DFT results

Formula, Space group, Theory, Result
cubic ScIr6Cu, No. 225, r2SCAN meta-GGA, crystallographic density Dx 18.18 g/cm³; cohesion energy 6.52 eV/atom; density of states at the Fermi level 1.077 per eV per atom
CdRh2S4, Fd-3m, r2SCAN+rVV10, crystallographic density Dx 5.65 g/cm³; energy relative to competing phases 4 meV atom⁻¹; cohesion energy 4.29 eV/atom